First-principles data

| Compound | Space group | Method | Result |
|---|---|---|---|
| YGe2 | Cmmm | r2SCAN | smallest germanium–germanium separation d_min 2.50 angstrom; minimum Y–Ge interatomic distance 2.99 angstrom |
| K5ClF4 | R-3m | r2SCAN | minimum K–F interatomic distance 2.69 angstrom; minimum K–Cl interatomic distance 3.03 angstrom |
| HfNi4Au | F-43m | r2SCAN | smallest nickel–nickel separation d_min 2.38 angstrom; minimum Hf–Ni interatomic distance 2.80 angstrom; minimum Ni–Au interatomic distance 2.80 angstrom |
| Fr2RbYF6 | Fm-3m | r2SCAN | minimum Y–F interatomic distance 2.17 angstrom; minimum Rb–F interatomic distance 2.69 angstrom; minimum Fr–F interatomic distance 3.44 angstrom |
| Cu8Ge2Si | Immm | r2SCAN | minimum Cu–Si interatomic distance 2.36 angstrom; minimum Cu–Ge interatomic distance 2.45 angstrom; smallest copper–copper separation d_min 2.54 angstrom |
| CaPt2Al3 | P6/mmm | r2SCAN | minimum Pt–Al interatomic distance 2.58 angstrom; minimum Ca–Pt interatomic distance 3.01 angstrom |
| NaCd2GaTe4 | I-42m | r2SCAN+rVV10 | minimum Ga–Te interatomic distance 2.61 angstrom; minimum Cd–Te interatomic distance 2.84 angstrom; minimum Na–Te interatomic distance 3.00 angstrom |
| Nb3Pd | Cmmm | r2SCAN | minimum Nb–Pd interatomic distance 2.77 angstrom; smallest niobium–niobium separation d_min 2.79 angstrom |
| Ti8CoAl2 | Immm | r2SCAN | minimum Ti–Co interatomic distance 2.34 angstrom; minimum Ti–Al interatomic distance 2.79 angstrom; smallest titanium–titanium separation d_min 2.80 angstrom |
| FrTlPb | Cm | r2SCAN | smallest lead–lead separation d_min 3.16 angstrom; minimum Tl–Pb interatomic distance 3.24 angstrom; minimum Fr–Tl interatomic distance 3.96 angstrom; minimum Fr–Pb interatomic distance 4.05 angstrom |
| LaPt3Sb | I4mm | r2SCAN | minimum Pt–Sb interatomic distance 2.56 angstrom; minimum La–Pt interatomic distance 3.10 angstrom |
| LiGa(SeO4)2 | C2/m | r2SCAN | minimum Se–O interatomic distance 1.60 angstrom; minimum Ga–O interatomic distance 1.93 angstrom; minimum Li–O interatomic distance 1.98 angstrom |
| Ba4MnPa3O12 | Im-3m | r2SCAN | minimum Pa–O interatomic distance 2.14 angstrom; minimum Mn–O interatomic distance 2.25 angstrom; minimum Ba–O interatomic distance 3.11 angstrom |
| Sr2Pd4As3P | P-4m2 | r2SCAN | minimum Pd–As interatomic distance 2.48 angstrom; minimum Pd–P interatomic distance 2.48 angstrom; minimum Sr–As interatomic distance 3.30 angstrom |
| V4CuAlC2 | P-6m2 | r2SCAN | minimum V–C interatomic distance 1.99 angstrom; minimum V–Cu interatomic distance 2.64 angstrom; minimum V–Al interatomic distance 2.73 angstrom |
| TlF | P4/nmm | r2SCAN+rVV10 | minimum Tl–F interatomic distance 2.42 angstrom |